First-principles data

GGA-PBEsol predicts that Mn solute atom at the Σ3 (112) symmetric tilt grain boundary about [1-10] in fcc Cu (one segregated atom for every 0.63 nm² of boundary) (remark: the same calculation in r2SCAN missed its lab check) has a segregation energy from a substitutional site in bulk Cu (negative if bound) (most stable site) of -0.09 eV.